DFT results

1. Rb2TaNbO6 (I4mm): optB86b-vdW (remark: doubtful: it includes the strain energy of another functional's geometry) energy of mixing from RbNbO3 and RbTaO3 in the P4mm structure 0.432 meV/atom